Simulation summary

YCo4Ni (space group P63/mmc) | DFT (r2SCAN) | density ρ 7.76 g/cm3 | energy above the convex hull of competing phases 39 meV atom⁻¹ | atomisation energy per atom 4.72 eV/atom | Fermi-level density of states 0.72 per eV per atom
calcium platinum iodide (Ca3PtI4) (space group P-3m1, trigonal) | rev-vdW-DF2 | density ρ 4.83 g/cm3 | energy above the convex hull of competing phases 91 meV atom⁻¹
NiO2 (space group R-3m) | r2SCAN+U | density ρ 4.89 g/cm3
copper oxide (Cu4O3) (space group I4_1/amd, tetragonal) | DFT (r2SCAN) | density ρ 6.06 g/cm3 | energy above the convex hull of competing phases 13 meV atom⁻¹ | atomisation energy per atom 4.09 eV/atom [observed: density = 6.04 g/cm³ (paramelaconite, tetragonal)]